First-principles data

Formula	System	Theory	Remark	Result
InGaZnO4 in a low-density amorphous state at 5.24 g/cm³	Ga atom (bonded to 4 O at 1.83 to 1.89 Å), pristine structure from quench run 6	LAK on r2SCAN geometries	such values missed their lab check; a learned potential made the glass	⁷¹Ga NMR quadrupolar coupling parameter C_Q -18.2 MHz
α-cristobalite SiO2 (101) with silanol number α_OH = 4.9 nm⁻² (single silanols)	C atom (in C7H20HfN3; bonded to 3 H and C; one of 2 alike) of the adsorbed product of the step O-Hf(NEtMe)3* + MeNH2 → O-Hf(NHMe)(NEtMe)2* + HNEtMe (earlier: Hf(NEtMe)4 binds at O-H and loses NEtMe as HNEtMe), surface concentration Γ = 0.61 nm⁻²	r2SCAN ΔSCF on r2SCAN+rVV10 geometries	its lab check passed, but had no case like this; the product may have lower forms	binding energy E_b of the carbon 1s level with respect to the vacuum level of the surface without adsorbates (calibrated to one measured line) 289.75 eV